Simulation summary

## CdPSe2S (C2/m)
GLLB-SC results
remark: doubtful
hole effective mass mh* harmonically averaged over directions: 0.795 m_e

## MgBeCdSe3 (magnesium beryllium cadmium selenide) (Cc, monoclinic)
DFT (PBEsol) results
hole effective mass mh* harmonically averaged over directions: 0.436 m_e
ΔH_mix relative to Be2CdSe3 (Cc) and Mg2CdSe3 (Cc): 8.721 meV per atom